| Formula | Space group | Theory | Volume [Å3/atom] |
|---|---|---|---|
| GaAlP2 | P-4m2 | GFN1-xTB (tight binding) | 21.9 |
| L12 Co3Pd | - | GGA-PBEsol | 11.6 |